DFT results

| crystal | space group | system | functional | remark | result | measured |
|---|---|---|---|---|---|---|
| amorphous InGaZnO₄ (a-InGaZnO₄) | - | O atom (neighbours Zn at 1.93 Å (which has 4 O), Zn at 2.04 Å (4 O), Zn at 2.09 Å (5 O), In at 2.13 Å (5 O); 2.58 Å from the defect) at an O vacancy holding one H (charge +1; as H on metal; the missing O was bonded to 2 In, 1 Ga and 1 Zn; nearest metals Ga at 2.0 Å, In at 2.3 Å, Zn at 2.3 Å, In at 2.4 Å and Zn at 3.3 Å) | HSE06 ΔSCF on r²SCAN geometries | not checked against measurements; a learned potential made the glass; without the cell's charged background, about 0.2 eV higher per unit of positive charge | core-level O 1s binding-energy shift (relative to its element's mean in the defect-free film) 0.38 eV | - |
| pristine (100) face of TiN | - | ordered monolayer of the carboxylic acid C9H18O2 (R-COOH → RCOO* + ½ H2, R = octyl), 3.74 molecules per nm², 1 per cell | rev-vdW-DF2 | this kind of calculation missed its lab check | monolayer thickness (from the uncoated surface's top atom to the molecules', not counting H) 9.5 Å | - |
| amorphous Ta2O5 with 4.7 OH per nm² | - | reaction O-H* + Hf(NMe2)4 → O-Hf(NMe2)3* + HNMe2 (Hf(NMe2)4 = tetrakis(dimethylamido)hafnium), 1.27 nm² cell | optB88-vdW//r²SCAN+rVV10 | not checked against measurements; one patch of a glass that a learned potential made; the slab has a lower form | reaction energy (from the separated reactants to the adsorbed products) -2.70 eV; reaction energy (from the separated reactants to the separated products) -1.82 eV; desorption energy of the gaseous product 0.87 eV | - |
| (112̄0)-cut slab of B4 (wurtzite, P63mc) ZnO with 10 cationic layers and vacuum on both sides | - | with 1 × (O added as a peroxide) on each face per 29 Å² cell | r²SCAN+rVV10 | not checked against measurements | change from the bulk in the spacing between cation layers 1 and 2 (counted from the surface, mean of both faces) -2.1 %; change from the bulk in the spacing between cation layers 2 and 3 (counted from the surface, mean of both faces) 1.4 %; change from the bulk in the spacing between cation layers 3 and 4 (counted from the surface, mean of both faces) -1.1 %; change from the bulk in the spacing between cation layers 4 and 5 (counted from the surface, mean of both faces) 0.5 %; change from the bulk in the spacing between cation layers 5 and 6 (counted from the surface, mean of both faces) -0.7 % | - |
| gas-phase reaction Ir(acac)(cod) → Ir(CH3)(cod) + CH3C(O)CHCO | - | acac: acetylacetonate, cod: 1,5-cyclooctadiene | optB88-vdW//PBE0-D3(BJ) | the same calculation in ωB97M-V missed its lab check on main-group barriers; the saddle lies below the separated products; a bond opens before this saddle, over an unknown barrier | activation enthalpy at 298 K (one step) 151.7 kJ/mol | - |
| Rh(111) with adsorbed CH₃CH₂NHCH₃ | - | - | detailed balance with unit sticking on r²SCAN+rVV10//rev-vdW-DF2 | the same calculation in rev-vdW-DF2 missed its lab check on binding energies; the slab's lower magnetic state isn't used | log10 of the desorption rate constant in s⁻¹ (200 °C) 0.5; log10 of the desorption rate constant in s⁻¹ (300 °C) 3.4; log10 of the desorption rate constant in s⁻¹ (400 °C) 5.4 | - |
| cubic RuAl | Pm3̄m | under a constant hydrostatic pressure of 4 GPa, in tension along [100], other stresses relaxed, stress and strain counted from the hydrostatic state | RPBE | - | true tensile stress (at 15% tensile strain) 22.7 GPa; true tensile stress (at 16.2% tensile strain) 22.5 GPa; true tensile stress (at 17.5% tensile strain) 21.5 GPa | - |
| gas-phase electron-impact dissociative ionization SbS₂ + e⁻ → S⁺ + SbS + 2e⁻ | - | - | ωB97M-V//ωB97X-D3(BJ) | not checked against measurements | thermochemical threshold energy at 0 K 12.72 eV | - |
| the gas-phase ion-pair formation e⁻ + GeMeI → GeMe⁺ + I⁻ + e⁻ | - | - | r²SCAN-D4//ωB97X-D3(BJ) | not checked against measurements | thermochemical threshold energy at 0 K 7.06 eV | - |
| gas-phase negative ion formation via e⁻ + ClNO → NCl + O⁻ | - | - | r²SCAN-D4//ωB97X-D3(BJ) | not checked against measurements | thermochemical threshold energy at 0 K 3.86 eV | - |
| the gas-phase dissociative ionization e⁻ + Ni(EtCp)H → Ni(EtCp) + H⁺ + 2 e⁻ | - | - | B2GP-PLYP-D3(BJ)//ωB97X-D3(BJ) | not checked against measurements | thermochemical threshold energy at 0 K 15.83 eV | - |
| one Ta atom on free-standing monolayer 1H-MoS2 with Nb in place of one Mo | - | - | HSE06+rVV10 on r²SCAN+rVV10 geometries | the same calculation in r2SCAN+rVV10 missed its lab check; a lower state that displaces an atom of the sheet isn't counted | binding energy (at its deepest site, against the free atom, positive if bound) 4.92 eV; energy relative to an adatom on the pristine sheet (at its deepest site) -2.00 eV | - |
| cubic WN | Pm3̄m | ruthenium atom occupying a tungsten lattice site (Ru(W)) | r2SCAN | not checked against measurements | solution energy (against bulk Ru and bulk W) 1.39 eV | - |
| gaseous Ir(NH2)3 | - | name: triamidoiridium | ωB97M-V//ωB97X-D3(BJ) | not checked against measurements | vertical ionization energy 7.64 eV; adiabatic ionization energy 7.66 eV; adiabatic electron affinity 0.00 eV; anion vertical detachment energy 1.19 eV | - |
| anatase (TiO₂) | - | antimony atom occupying a titanium lattice site (Sb(Ti)), in its lowest form at each charge | DD-r²SCAN | not checked against measurements | lowest principal value of the elastic dipole (positive if it expands the crystal) (charge +1, Fermi level at the valence band top) 6.2 eV; middle principal value of the elastic dipole (positive if it expands the crystal) (charge +1, Fermi level at the valence band top) 6.2 eV; highest principal value of the elastic dipole (positive if it expands the crystal) (charge +1, Fermi level at the valence band top) 7.1 eV | - |
| gas-phase dissociation HNEtMe⁺ → NHEt⁺ (rearranged) + CH3 | - | parent molecule: ethylmethylamine | ωB97M-V//ωB97X-D3(BJ) | not checked against measurements | dissociation energy at 0 K 0.66 eV | - |
| the Al adatom on Al/Rh-terminated CsCl-type RhAl(110) | - | ideal cut | RPBE | the same calculation in r2SCAN missed its lab check on pure metals' adatoms | migration barrier (along [001]) 0.65 eV; activation energy of diffusion, formation plus migration (along [001], stoichiometric crystal at 300 °C) 1.45 eV; migration barrier (across [001]) 0.66 eV; activation energy of diffusion, formation plus migration (across [001], stoichiometric crystal at 300 °C) 1.45 eV | - |
| reaction Ni(CH2CHCH2)(Cp)* → Ni(CH2CHCH2)* + (Cp)* on Si-terminated NiSi2(111) | - | - | r²SCAN+rVV10//rev-vdW-DF2 | this method puts whole depositions too far uphill | reaction energy (each species adsorbed separately) -1.28 eV | - |
| bare W(110) surface | - | reaction APTES → Si(OEt)2(C3H8N)* + OEt* (APTES = (3-aminopropyl)triethoxysilane), 1.13 nm² cell | r²SCAN+rVV10 | this method missed its lab check on barriers | transition-state energy (relative to the separated reactants) -2.99 eV; largest barrier from a minimum on the path itself 0.23 eV | - |
| Ga–P bond cleavage in Ga(OH)₂(H₂O)-PH₂ (a cluster model of GaP) by HF in aqueous solution | - | 4 further explicit waters, etchant at 1 mol/L, an alternative to the lowest path found, a path on which the metal first binds the new group | ωB97M-V/SMD//B3LYP-D4 | this method missed its lab check; the metal has fewer neighbors than in many solids, so may react far more easily than its film; the metal may hold too few waters; ωB97M-V's barriers on metals are below measured ones | Gibbs energy barrier at 25 °C (largest rise from the reactants or any minimum reached first) 76.0 kJ/mol | - |
| [InCl₂(H₂O)₄]⁺(aq) = [InCl₂(OH)(H₂O)₃](aq) + H⁺(aq) | - | - | ωB97M-V/SMD//B3LYP-D4 with no outer waters and a literature proton hydration energy | this method missed its lab check; the method's mean absolute error on like measurements is 4.1 log units | pKa at 25 °C 3.2; standard Gibbs energy of reaction at 25 °C 18.2 kJ/mol | - |
| zincblende GaSb | - | zinc atom occupying a gallium lattice site (Zn(Ga)) | DD-RSH-CAM + a hydrogenic model with r²SCAN's band mass | an unsure finite-size correction; spin-orbit coupling matters here, and is left out; this method missed its lab check | transition level above valence band (0/-1) 0.02 eV; transition level below conduction band (0/-1) 1.00 eV | GaSb (F-43m): defect level above the valence band 0.024 eV (for Zn, acceptor); GaSb (zincblende, F-43m): defect level above the valence band 0.02 eV (for Zn, acceptor) |
| Zn-Si co-doped wurtzite Al₀.₆₇Sc₀.₃₃N with 2.08% Zn and 2.08% Si on the cation sites | - | stress-free, one quasi-random Al30Sc16SiZnN48 cell, single domain | HSE06 | not checked against measurements | elastic constant C11 313 GPa; elastic constant C12 148 GPa; elastic constant C13 133 GPa; elastic constant C33 209 GPa; elastic constant C44 102 GPa | - |
| diamond-cubic Ge | Fd-3m | C on Ge's site, neutral, 1e20 defects/cm³ | PBEsol (partly with r²SCAN force constants) + T-matrix and Boltzmann transport | the same calculation in r2SCAN missed its lab check; the host's gap nearly or wholly closes in this functional; sensitive to a small gap between the defect's levels | lattice thermal conductivity at 300 K (with only the defect's mass change) 44.0 W/(m K); lattice thermal conductivity at 300 K (with only the defect's force-constant change) 42.3 W/(m K) | - |